| compound | system | theory | remark | result |
|---|---|---|---|---|
| amorphous SiO2 surface bearing 4.1 OH groups per nm² | reaction O-H* + Cu(dmap)2 → O-Cu(dmap)* + Hdmap (Cu(dmap)2 = bis(1-dimethylamino-2-propoxo)copper) at a full inhibitor layer of (dimethylamino)trimethylsilane (bound by SiMe3(NMe2) + H* → SiC3H9* + C2H7N; 2.8 per nm²), A = 1.45 nm² per cell | HSE06-D3(BJ)//r2SCAN+rVV10 | not checked against measurements; one patch of a glass that a learned potential made; the slab has a lower form | saddle-point energy relative to the isolated reactants 1.20 eV; E(adsorbed products) − E(separated reactants) 0.95 eV; ΔE_rxn (separated reactants → separated products) 1.49 eV |
| bare W(110) | reaction Ru(acac)3 → C15H20O6Ru* + H* (by C-H scission; Ru(acac)3 = tris(acetylacetonato)ruthenium), 1.48 nm² cell | optB88-vdW//r2SCAN+rVV10 | r2SCAN+rVV10 missed its lab check on barriers; a lower path may exist; crowded by its periodic images | saddle-point energy relative to the isolated reactants -4.85 eV |
| clean Ru(0001) | reaction [C8H17S]* + HfCp(NMe2)3 → NMe2* + [C8H17S]Hf(C5H5)(NMe2)2 (HfCp(NMe2)3 = (cyclopentadienyl)tris(dimethylamido)hafnium) at a full inhibitor layer of 1-octanethiol (bound by OctSH → C8H17S* + ½ H2; 5.7 per nm²), A = 1.57 nm² per cell | rev-vdW-DF2//r2SCAN+rVV10 | not checked against measurements; from a constrained structure, not a true saddle | saddle-point energy relative to the isolated reactants 9.98 eV; activation barrier relative to the adsorbed state 10.42 eV |
| amorphous HfO2 surface bearing 6.7 OH groups per nm² | reaction O-[C2H6ClSi]* + Hf(NMe2)4 → O-Hf(NMe2)3* + [C2H6ClSi]NMe2 (Hf(NMe2)4 = tetrakis(dimethylamido)hafnium) at a full inhibitor layer of dichlorodimethylsilane (bound by SiMe2Cl2 + H* → SiC2H6Cl* + HCl; 3.3 per nm²), less one molecule per cell,, A = 1.19 nm² per cell | HSE06-D3(BJ)//r2SCAN+rVV10 | not checked against measurements; an unconfirmed saddle; one patch of a glass that a learned potential made | saddle-point energy relative to the isolated reactants 1.08 eV; activation barrier relative to the adsorbed state 1.95 eV |
| clean Cu(111) | reaction HfCp(NMe2)3 → C11H22HfN3* + H* (by C-H scission; HfCp(NMe2)3 = (cyclopentadienyl)tris(dimethylamido)hafnium) at a full inhibitor layer of octylphosphonic acid (bound by OctPO3H2 → PC8H18O3* + ½ H2; 5.4 per nm²), less one molecule per cell,, A = 1.48 nm² per cell | r2SCAN+rVV10 | not checked against measurements; a surface atom is drawn up, over an unknown barrier; from a constrained structure, not a true saddle; its electronic state is in doubt; the reference layer relaxed to a lower form | saddle-point energy relative to the isolated reactants 4.57 eV; activation barrier relative to the adsorbed state 5.18 eV; ΔE_TS = E_TS(with inhibitor) − E_TS(without inhibitor), best site on each surface 5.21 eV |
| bare TiN(100) | reaction RuCpEt(CO)2 → Ru(C5H5)Et(CO)* + CO* (RuCpEt(CO)2 = dicarbonyl(cyclopentadienyl)(ethyl)ruthenium) at a full inhibitor layer of butanethiol (bound by BuSH → C4H9S* + ½ H2; 5.6 per nm²), 1.78 nm² cell | rev-vdW-DF2//r2SCAN+rVV10 | not checked against measurements; a structure isn't fully relaxed; from a constrained structure, not a true saddle; other bonds change too; the reference layer relaxed to a lower form | saddle-point energy relative to the isolated reactants 5.39 eV; ΔE_TS = E_TS(with inhibitor) − E_TS(without inhibitor), best site on each surface 5.59 eV |